Calculated properties

molybdenum diselenide, freestanding sheet, -1% biaxial strain in its plane
functional: LAK
electron affinity χ: 3.92 eV

CuTe₂I, freestanding sheet
functional: PBEsol
electron affinity χ: 4.17 eV

GaTe, sheet, +3% biaxial strain in its plane
functional: HSE06
electron affinity χ: 3.66 eV

CdSeMoO6, sheet
functional: revTPSS
electron affinity χ: 4.98 eV

SnSe2, sheet
functional: PBE0@PBE
electron affinity χ: 4.72 eV

Bi₃SbSe₆, freestanding sheet
functional: PBEsol
electron affinity χ: 5.09 eV

thallium(I) bromide, freestanding sheet
functional: r²SCAN
electron affinity χ: 2.29 eV

tungsten disulphide, freestanding sheet
functional: rev-vdW-DF2
electron affinity χ: 3.99 eV